According to DD-PBE0, oxide argyrodite Li₆PO₅Br (+0.5% biaxial strain in the (001) plane) has a theoretical direct gap Eg,dir of 8.670 eV. At the PET-OMat-S (machine-learned potential) level, RuMnIr₆ [P4/mmm] shows an incompressibility of 276 GPa. At the MACE-MPA-0 (machine-learned potential) level, KInO₂ [R-3m] shows a V/N of 15 Å3/atom. At the SG4 level, Ti₄GaC₂S [P-6m2] shows a density of states N(E) averaged over approximately EF ± 0.2 eV of 0.286 states/eV per atom.